PBEsol at r²SCAN's lattice predicts that scandium on the hafnium site paired with nitrogen on the oxygen site in monoclinic HfO2 (defect charge +1, O site with CN = 3, C1 point symmetry) has a N–O bond length at the defect of 1.388 Å.
r²SCAN predicts that nitrogen on the oxygen site paired with magnesium on the silicon site in alpha-quartz SiO2 (C1 geometry, q = +2) has a minimum N-O bond distance at the defect site of 1.284 Å and a total spin magnetic moment of 1 μ_B.
r²SCAN predicts that yttrium on the titanium site paired with nitrogen on the oxygen site in anatase TiO2 (C1 geometry, q = +1) has a N–O bond length at the defect of 1.349 Å and a total spin magnetic moment of 1 μ_B.
r²SCAN+rVV10 predicts that an N atom (bonded to O, and to 3 Rh of the surface) of intact adsorbed NO on clean Rh(111) surface (surface coverage 1.01 nm⁻²) has a N–O bond length of 1.20 Å, a minimum N–Rh bond distance to the substrate of 2.00 Å, a d_max(N–Rh_surf) of 2.01 Å and a z − z(top heavy atom of the adsorbate-free surface) of 1.3 Å.